crystal & space group & theory & remark & energy of mixing ΔE_mix (reference states: KNa2Au3P2 and KLi2Au3P2, both in space group R-3m) [meV atom⁻¹] \\
\hline
rhombohedral KNaLiAu3P2 & R3m, rhombohedral & r2SCAN & doubtful: the cell and its end members may not have kept one structure & 2.925 \\